DFT results

| Crystal | Symmetry | Case | Functional | Remark | Result |
|---|---|---|---|---|---|
| α-calcium digermanide | - | holes | HSE06+SOC | - | (PF/τ)_max (900 K) 3.1 ×10¹⁰ W/(m K² s) |
| olivine-type Ca2GeS4 | - | holes | HSE06+SOC | - | (PF/τ)_max (900 K) 25 ×10¹⁰ W/(m K² s) |
| CsSCN | Pnma | electrons | HSE06+SOC | - | (PF/τ)_max (300 K) 16 ×10¹⁰ W/(m K² s); (PF/τ)_max (600 K) 31 ×10¹⁰ W/(m K² s); (PF/τ)_max (900 K) 44 ×10¹⁰ W/(m K² s) |
| Ag2CdSnS4 | Pm, #6 | holes | HSE06+SOC | - | (PF/τ)_max (300 K) 5.5 ×10¹⁰ W/(m K² s); (PF/τ)_max (600 K) 16 ×10¹⁰ W/(m K² s); (PF/τ)_max (900 K) 30 ×10¹⁰ W/(m K² s) |
| Sr2Zr7O16 | R-3, #148 | holes | HSE06+SOC | - | (PF/τ)_max (900 K) 17 ×10¹⁰ W/(m K² s) |
| C6H10N3O6PZn | P-1, #2 | electrons | r2SCAN+SOC | The electrons are so heavy that they may hop rather than move in bands, which the calculation assumes | (PF/τ)_max (300 K) 4.1 ×10¹⁰ W/(m K² s); (PF/τ)_max (600 K) 4.1 ×10¹⁰ W/(m K² s); (PF/τ)_max (900 K) 4.0 ×10¹⁰ W/(m K² s) |
| Ba8Bi4OF2 | I4/mmm, #139 | holes | HSE06+SOC | - | (PF/τ)_max (300 K) 3.2 ×10¹⁰ W/(m K² s); (PF/τ)_max (600 K) 7.9 ×10¹⁰ W/(m K² s); (PF/τ)_max (900 K) 11 ×10¹⁰ W/(m K² s) |
| Y4Hf3O12 | P-1, #2 | holes | HSE06+SOC | The holes are so heavy that they may hop rather than move in bands, which the calculation assumes | (PF/τ)_max (300 K) 7.7 ×10¹⁰ W/(m K² s); (PF/τ)_max (600 K) 9.1 ×10¹⁰ W/(m K² s) |